DFT results

| Formula | System | Theory | Remark | Result |
|---|---|---|---|---|
| bare TiN(100) | reaction C5HF6O2* + H2 → Hhfac + H* at a full inhibitor layer of hexafluoroacetylacetone (enol) (bound by Hhfac → C5HO2F6* + ½ H2; 2.8 per nm²), 1.78 nm² cell, gas at 10 Pa | transition-state theory on r2SCAN+rVV10 | this method missed its lab check on layers' densities and losses; a higher saddle may lie on the way; an unconfirmed saddle; an upper limit; its electronic state is in doubt; other bonds change too; the loss may only thin the layer | log10 of the net rate per site in s⁻¹ at 150 °C, for this reaction in the absence of competing ones -24.2; log10 of the net rate per site in s⁻¹ at 250 °C, for this reaction in the absence of competing ones -17.7; log10 of the net rate per site in s⁻¹ at 350 °C, for this reaction in the absence of competing ones -13.4; log10 of the net rate per site in s⁻¹ at 450 °C, for this reaction in the absence of competing ones -10.3 |
| pristine W(110) | reaction MoF6 → MoF5* + F* at a full inhibitor layer of butanethiol (bound by BuSH → C4H9S* + ½ H2; 6.1 per nm²), less one molecule per cell,, at a gas pressure of 10 Pa, in a 1.48 nm² simulation cell | transition-state theory on optB88-vdW//r2SCAN+rVV10 | not checked against measurements; an unconfirmed saddle; the inhibitors move aside, over an unknown barrier; the product can fall back, so it assumes a further step that takes 1 s; the reference layer relaxed to a lower form; with estimated vibrations | log10 of the net rate per site in s⁻¹ at 250 °C, for this reaction in the absence of competing ones 4.2; log10 of the net rate per site in s⁻¹ at 400 °C, for this reaction in the absence of competing ones 3.9; log10 of the net rate per site in s⁻¹ at 550 °C, for this reaction in the absence of competing ones 3.5 |
| amorphous HfO2 with 6.7 OH/nm² | reaction O-H* + ZnEt2 → O-ZnEt* + C2H6 (ZnEt2 = diethylzinc), at a gas pressure of 10 Pa, in a 1.19 nm² simulation cell | transition-state theory on ωB97M-V//r2SCAN+rVV10 | r2SCAN+rVV10 missed its lab check on sticking probabilities; one patch of a glass that a learned potential made | log10 of the net rate per site in s⁻¹ at 150 °C, for this reaction in the absence of competing ones 2.4; log10 of the net rate per site in s⁻¹ at 250 °C, for this reaction in the absence of competing ones 1.8; log10 of the net rate per site in s⁻¹ at 350 °C, for this reaction in the absence of competing ones 1.3; log10 of the net rate per site in s⁻¹ at 450 °C, for this reaction in the absence of competing ones 1.0 |
| OH-terminated wz-CoO(0001), 5.7 bridge-bonded OH per nm², a model for cobalt's native oxide | reaction Si(nPr)(OMe)3 → Si(nPr)(OMe)2* + OMe* (Si(nPr)(OMe)3 = trimethoxy(propyl)silane), at a gas pressure of 10 Pa, in a 1.40 nm² simulation cell | transition-state theory on r2SCAN+rVV10 | this method missed its lab check on sticking probabilities; a higher saddle may lie on the way; a lower path may exist; includes a rearrangement of the surface; the product can fall back, so it assumes a further step that takes 1 s; with estimated vibrations | log10 of the net rate per site in s⁻¹ at 150 °C, for this reaction in the absence of competing ones 4.0; log10 of the net rate per site in s⁻¹ at 250 °C, for this reaction in the absence of competing ones 1.9; log10 of the net rate per site in s⁻¹ at 350 °C, for this reaction in the absence of competing ones -1.3; log10 of the net rate per site in s⁻¹ at 450 °C, for this reaction in the absence of competing ones -3.6 |